Simulation summary

PET-OMat-S (machine-learned potential) gives TaTiWMo in F-43m a bulk modulus of 198 GPa.

DFT-HSE06 predicts that Li3Rh6SiGe2 in Immm has a bulk modulus of 201 GPa.